Simulation summary

Within the study of a defect (r2SCAN, against HSE06's band edges), the F<sub>i</sub> defect in Ag2 Hg1 Si1 Te4 [#121] is found to have a defect formation energy at mid-gap under the most favorable growth conditions of 1.33 eV and a midgap interstitial formation energy E<sub>form</sub> relative to the elemental phase of -2.81 eV.

Cu2Al2Se3S [C2] was studied in DD-r2SCANH with spin-orbit coupling, where its calculated band gap equals 2.7 eV.

Within HSE06, Cu3 O19 Ta7 [#176] is found to have a calculated smallest valence-to-conduction band separation at the same k-point of 2.63 eV and a bandgap calculated with spin–orbit coupling (SOC) of 2.43 eV.

InAsTe3 [P21/m] was studied in r2SCAN+rVV10, where its lowest E<sub>f</sub> (antisite pair) equals -0.04 eV.

N2 Sr1 Zr1 [#166] (temperature: 300) was studied in Boltzmann equation in PET-MAD, on a structure that the potential relaxed and DFT didn't, where its coherence fraction κ<sub>C</sub>/κ<sub>L</sub> at 300 K (MLIP, BTE) equals 4.81 %, its τ<sub>4ph</sub>⁻¹/τ<sub>tot</sub>⁻¹ for heat-carrying phonons at T = 300 K (machine-learned potential, Boltzmann equation) equals 16.7 %, its phonon mean free path at 50% cumulative lattice thermal conductivity at 300 K (BTE, machine-learning potential) equals 11.4 nm, its MLIP lattice thermal conductivity in the a direction at 300 K from the phonon BTE equals 6.94 W/mK, its bb component of the lattice thermal conductivity tensor at 300 K (BTE with MLIP force constants) equals 6.94 W/mK and its lattice thermal conductivity along the c axis at 300 K (BTE, MLIP) equals 6.09 W/mK.

The (-411) surface of ScIn3Al8Sb12 [P1] was studied in r2SCAN, where its surface energy per unit area equals 0.6 J/m^2.

Within the study of a defect (r2SCAN, against HSE06's band edges, with one trapped carrier's self-interaction removed), interstitial Na in Cu2GaAlS4 [I-4] is found to have a defect formation energy at mid-gap under the most favorable growth conditions of 2.66 eV and a midgap interstitial formation energy E<sub>form</sub> relative to the elemental phase of 0.86 eV.

Within r2SCAN, a Hf1 Lu11 O28 Sb3 Si1(101) slab [#12] is found to have a surface energy per unit area of 1.2 J/m^2.